Within DFT (LDA), Y₂OBr₂ in C2/m (remark: doubtful: it includes the strain energy of another functional's geometry) is found to have an E_f of -2.56 eV per atom.
InGaGe₂Te₆ in P312 was studied in r²SCAN+D3(BJ)-ATM, where its E_f equals -0.21 eV per atom.
CuAu2Te4 in C2/m was studied in DFT-PBEsol, where its E_f equals -0.02 eV per atom.
Pb₆SnS₇ in R3̄ was studied in DFT-r2SCAN, where its E_f equals -0.65 eV per atom.
Hg₄Se₃S in Pm was studied in HSE06+D3(BJ) (remark: doubtful: it includes the strain energy of another functional's geometry), where its E_f equals -0.23 eV per atom.
Within optB88-vdW, Ti6TeSe in Pm-3 is found to have an E_f of -0.30 eV per atom.
Within DFT (LDA), rammelsbergite (NiAs₂) (remark: doubtful: it includes the strain energy of another functional's geometry) is found to have an E_f of -0.31 eV per atom.
Within DFT-PBEsol, Ti₂Pt₂GaSb in I4̄2d is found to have an E_f of -0.85 eV per atom.
As measured, Ni3Sb (δ, Pmmn) has a formation enthalpy of -75.3 kJ/mol. Within DFT (LDA), Ni3Sb in I4/mmm (remark: doubtful: it includes the strain energy of another functional's geometry) is found to have an E_f of -0.12 eV per atom.
ZrSnS2Se2 in Cm was studied in rev-vdW-DF2, where its E_f equals -0.92 eV per atom.
Within OFR2, YCoAl₅ in P4/mmm (remark: doubtful: it includes the strain energy of another functional's geometry) is found to have an E_f of -0.49 eV per atom.
Within SevenNet-0 (machine-learned potential), RbNaCdTeSe in Ama2 is found to have an E_f of -0.91 eV per atom.
Within optB88-vdW, Au₃Ag₉Sn₄ in P3m1 (remark: doubtful: it includes the strain energy of another functional's geometry) is found to have an E_f of 0.15 eV per atom.
W₄C₃ in R3̄m was studied in r²SCAN+rVV10, where its E_f equals 0.16 eV per atom.
Ti4C3Ge in P63/mmc was studied in DFT-PBEsol, where its E_f equals -0.94 eV per atom.
BaFeCoP2 in I-4m2 was studied in DFT-HSE06 (remark: doubtful: it includes the strain energy of another functional's geometry), where its E_f equals -0.53 eV per atom.
Experiment gives AlB2 (P6/mmm) a formation enthalpy of -66.94 kJ/mol (298 K). AlB₂ in P6/mmm was studied in DFT-PBEsol, where its E_f equals -0.08 eV per atom.
LaPt₄ in I4/mmm was studied in MS-B86bl, where its E_f equals -0.48 eV per atom.
Cd₂SeTe in I4̄2d was studied in SevenNet-l3i5 (machine-learned potential), where its E_f equals -0.54 eV per atom.
BaSrGe₄Sb₄ in P2/m was studied in DFT-PBEsol, where its E_f equals -0.31 eV per atom.
Within DFT-HSE06, LaY2Mn4Sn4 in Immm (remark: doubtful: it includes the strain energy of another functional's geometry) is found to have an E_f of -0.53 eV per atom.
Within PET-MAD-S 1.6+D3(BJ) (machine-learned potential), La2Ga2Te2SeS in Pm is found to have an E_f of -1.43 eV per atom.
Within BEEF-vdW, Ga3AlP2Sb2 in R3m (remark: doubtful: it includes the strain energy of another functional's geometry) is found to have an E_f of -0.21 eV per atom.
TiGeSe₄ in I4₁/a was studied in DFT-r2SCAN, where its E_f equals -0.53 eV per atom.